Calculated properties

| Formula | Symmetry | Case | Functional | Remark | ⁹¹Zr dipolar hyperfine term T (A∥ = a_iso + 2T) [MHz] |
|---|---|---|---|---|---|
| zircon (ZrSiO4) | - | vacant Si site (Va(Si)), charge 0, spin 1, about C1 symmetry, nucleus: Zr with 8 O at 2.03 to 2.46 Å, 3.39 Å from the atom with the most spin | HSE06 | a lower, rearranged state exists; the state is in doubt; the isotropic part lacks core polarization | -1.43 |
| monoclinic ZrO2 | P21/c | complex of a N dopant on an O site and a Cl dopant on an O site (N(O)–Cl(O)), charge -1, spin 1/2, on the O site with 4 Zr at a mean 2.21 Å and the O site with 3 Zr at a mean 2.09 Å, about C1 symmetry, nucleus: Zr with 7 O at 2.06 to 2.28 Å, 3.11 Å from the atom with the most spin | DD-PBE0 on HSE06 geometries | hardly checked against measurements for such a metal; the orbital term is left out, and may be large; the isotropic part lacks core polarization | -6.92 |
| Hf1 O4 Zr1 | Pc | Ag dopant on a Hf site (Ag(Hf)), polar orthorhombic phase, Hf and Zr in alternate (001) planes, charge 0, spin 1/2, about C1 symmetry, nucleus: Zr with 7 O at 2.09 to 2.26 Å, 2.09 Å from the atom with the most spin | PBEsol on HSE06 geometries | hardly checked against measurements for such a metal; the isotropic part lacks core polarization | -0.75 |